Simulation summary

HISS gives V_O with added F near the a-ZrO$_2$/a-Al$_2$O$_3$ interface (0.1 Å into the amorphous Al2O3 from interface 1) (remark: one site in one model; one charge is only metastable; the glass itself may hold the carrier; the same calculation in HSE06 missed its lab check) a transition level above valence band of amorphous ZrO2 (0/-1) of 5.89 eV.